a-SiO2 with a surface fluorine concentration of 4.1 at./nm², etch step (*O)SiF3 + HCl(g) → *OH + SiClF3(g) (HCl breaking the last Si-O back bond; once the site has reacted with 1 HF), scission of the 1.61 Å bond at the Si with starting bonds Si-F 1.56, 1.57, 1.57 Å and Si-O 1.61 Å, in-plane cell area 1.45 nm²; HSE06-D3(BJ)//r2SCAN+rVV10 with a ωB97M-V cluster correction (remark: r2SCAN+rVV10 missed its lab check on barriers; one patch of a glass that a learned potential made; one site of one small amorphous model; the surface is metastable, as it has a lower form); activation energy E_a with respect to the adsorbed reactant state: 1.45 eV; relative TS energy (separated reactants = 0): 1.26 eV; E_a,rev (from adsorbed products): 1.35 eV
Si(111) with one H bonded to every outermost Si atom, etch step (*Si)3SiH + HF(g) + H2O(g) → (*Si)3SiF + H2(g) + H2O(g) (HF replacing H, with H2O as the proton's relay), A = 1.15 nm² per surface cell; rev-vdW-DF2//r2SCAN+rVV10 (remark: r2SCAN+rVV10 missed its lab check on barriers); energy barrier from the adsorbed state: 1.10 eV; transition-state energy vs. reactants at infinite separation: 0.48 eV; reverse activation barrier relative to the adsorbed products: 1.73 eV
AlN (0001) surface, 2×2, Al adatoms, otherwise adsorbate-free, reaction GeH4(g) → GeH3* + H* (dissociative adsorption; GeH3 goes to the Al rest atom and H to the Al adatom) at an adatom and the nearest rest atom (bare Al and bare Al), lateral cell area of 1.00 nm²; HSE06-D3(BJ)//r2SCAN+rVV10 (remark: r2SCAN+rVV10 missed its lab check on barriers; one fragment hasn't reached its own site); energy barrier measured from the adsorbed state: 0.22 eV; saddle-point energy relative to the separated reactants: -0.50 eV; E_a,overall (largest energy increase from any state to a later one): 0.22 eV
bare TiN(100) surface, reaction MoCl5 → MoCl4* + Cl* at a full inhibitor layer of pivalic acid (bound by tBuCOOH → C5H9O2* + ½ H2; 3.9 per nm²), less one molecule per cell,, slab cell with a surface area of 1.78 nm²; rev-vdW-DF2//r2SCAN+rVV10 (remark: not checked against measurements; the adsorbed precursor is ionized, so this holds only at about one per cell); reaction barrier from the adsorbed state: 0.70 eV
bare W(110), reaction SiPh(OMe)3 → C9H13O3Si* + H* (by C-H scission; SiPh(OMe)3 = trimethoxy(phenyl)silane), 1.13 nm² cell; rev-vdW-DF2//r2SCAN+rVV10 (remark: r2SCAN+rVV10 missed its lab check on barriers; crowded by its periodic images); reaction barrier from the adsorbed state: 0.87 eV; E_TS − E(separated reactants): -3.17 eV
otherwise Cl-covered Si(001)-2×1, reaction C2H2(g) → C2H2* (addition to dangling bonds; one C atom bonds to each site) at the two atoms of one dimer (bare Ge and bare Ge), 2.36 nm² cell; HSE06-D3(BJ)//r2SCAN+rVV10 (remark: r2SCAN+rVV10 missed its lab check on barriers); energy barrier measured from the adsorbed state: 0.27 eV; saddle-point energy relative to the separated reactants: -0.53 eV; reverse barrier: 1.81 eV
bare Mo(110) surface, reaction Cl* + AlMe2* → AlMe2Cl (ligand's removal by a reducing agent's fragment; following AlMe2Cl → AlMe2* + Cl*; the grafted Al is bonded to three Mo of the surface), lateral cell area of 1.12 nm²; r2SCAN+rVV10 (remark: not checked against measurements); activation energy barrier (E_a): 0.48 eV; ΔE‡_overall, largest rise from any state to a subsequent one, desorption step included: 2.76 eV
F-terminated bixbyite In2O3(111) (10.1 F nm⁻²), etch step *InF4 + *O + HF(g) + HF(g) → *InF4-F + *O-H + HF(g) (HF splitting its H-F bond over InF4 and O, with a second HF as the proton's relay), A = 1.78 nm² per surface cell; HSE06-D3(BJ)//r2SCAN+rVV10 (remark: not checked against measurements; a barrierless path may exist; a higher saddle may lie on the way; other bonds change too; the saddle covers only a later part of the step; the saddle may be that of another motion; the surface has many forms, and lower ones may exist); energy barrier from the adsorbed state: 0.62 eV; max_(i<j) (E_j − E_i) along the reaction path, including desorption: 1.17 eV
amorphous HfO2 film surface with an areal OH density of 6.7/nm², reaction C3H9Si* + H2O → C3H10OSi + H* at a full inhibitor layer of (dimethylamino)trimethylsilane (bound by SiMe3(NMe2) + H* → SiC3H9* + C2H7N; 2.5 per nm²), slab cell with a surface area of 1.19 nm²; optB88-vdW//r2SCAN+rVV10 (remark: r2SCAN+rVV10 missed its lab check on layers' densities and losses; a higher saddle may lie on the way; one patch of a glass that a learned potential made); reaction barrier from the adsorbed state: 1.83 eV; E_TS − E(separated reactants): 0.88 eV
(100) germanium with a 2×1 dimer reconstruction and every dimer atom singly Br-terminated, etch step (*Ge)2GeBr2 + HBr(g) → (*Ge)GeBr3 + *GeH (HBr breaking the Ge-Ge back bond; once the site has reacted with 1 Br2), 1.28 nm² slab model; HSE06-D3(BJ)//r2SCAN+rVV10 (remark: r2SCAN+rVV10 missed its lab check on barriers; includes the strain of a crowded layer; one ligand starts as a bridge to another atom; other bonds change too); activation energy E_a with respect to the adsorbed reactant state: 2.16 eV; relative TS energy (separated reactants = 0): 1.93 eV; reverse barrier: 0.37 eV
clean Ge(001)-2×1, reaction Si2H6(g) → Si2H5* + H* (dissociative adsorption; Si2H5 goes to the Sn atom and H to the Ge atom) at neighbouring atoms of two dimers in one row (bare Ge and bare Sn), 2.56 nm² cell; HSE06-D3(BJ)//r2SCAN+rVV10 (remark: r2SCAN+rVV10 missed its lab check on barriers); energy barrier measured from the adsorbed state: 0.85 eV; saddle-point energy relative to the separated reactants: 0.10 eV; reverse barrier: 1.34 eV; E_a,overall (largest energy increase from any state to a later one): 0.85 eV
a-Hf2Si2O5N2, reaction Hf-N + H2O → Hf-OH + H-N of one molecule with one Hf-N bond, one typical site, bond length 2.08 Å, attacked Hf bound to 5 O and 2 N, leaving N bound to 1 Si and 2 Hf with angles of 106° and 122° to that bond; r2SCAN on r2SCAN+rVV10 geometries (remark: barely checked against measurements; a learned potential made the glass; other bonds change too; probably about 0.2 eV too low, to judge by coupled cluster on molecules; the search is unsure in glasses with a metal; includes the molecule's move from another atom, where it may react more easily; the attacked bond doesn't fully break); barrier height from the molecule's lowest-energy configuration adjacent to the bond: 1.66 eV
(0001) surface of β-Si3N4 with 6.0 NH2 nm⁻² and 6.0 NH nm⁻², etch step (*N)2(*NH)Si(CF3) + H2O(g) → (*N)2Si(CF3)(OH) + *NH2 (H2O breaking the Si-N back bond (to *NH)), A = 1.50 nm² per surface cell; HSE06-D3(BJ)//r2SCAN+rVV10 (remark: r2SCAN+rVV10 missed its lab check on barriers); energy barrier from the adsorbed state: 2.28 eV; transition-state energy vs. reactants at infinite separation: 1.82 eV; activation energy of the reverse reaction, measured from an intermediate: 0.65 eV
H-terminated GaN(0001) apart from the reaction site, reaction C2H5* + H* → C2H6(g) (recombinative desorption) at two neighbouring top atoms (Ga-C2H5 and Ga-H), three-quarters of the surface atoms H-terminated, A = 1.05 nm² per cell; HSE06-D3(BJ)//r2SCAN+rVV10 (remark: r2SCAN+rVV10 missed its lab check on barriers); activation energy barrier (E_a): 2.57 eV; E_a,rev (from adsorbed products): 0.57 eV
Cu2O(100) with 5.6×10¹⁴ cm⁻² bridging OH (copper native oxide model), reaction MoCl5 → MoCl4* + Cl*, slab cell with a surface area of 1.43 nm²; rev-vdW-DF2//r2SCAN+rVV10 (remark: r2SCAN+rVV10 missed its lab check on barriers; a lower path may exist; a spin crossing wasn't calculated; an electron probably moves on adsorption; includes a rearrangement of the surface); reaction barrier from the adsorbed state: 0.45 eV
amorphous Ta2O5 film surface with an areal OH density of 4.7/nm², reaction C3H9OSi* + H2O → C3H10OSi + OH* at a full inhibitor layer of (dimethylamino)trimethylsilane (bound by SiMe3(NMe2) + H* → SiC3H9* + C2H7N; 3.9 per nm²), slab cell with a surface area of 1.27 nm²; ωB97M-V//r2SCAN+rVV10 (remark: r2SCAN+rVV10 missed its lab check on layers' densities and losses; one patch of a glass that a learned potential made; the slab has a lower form); reaction barrier from the adsorbed state: 1.04 eV; E_TS − E(separated reactants): 0.28 eV; energy change of reaction from isolated reactants to adsorbed products: -0.37 eV; overall reaction energy, separated reactants to separated products: 0.80 eV; ΔE_des (gaseous product): 1.17 eV